Simulation summary

When Sc3Al2GaN6 (space group P3m1, no. 156) is calculated with HSE06 hybrid DFT, the calculated E_g (direct) is 3.990 eV.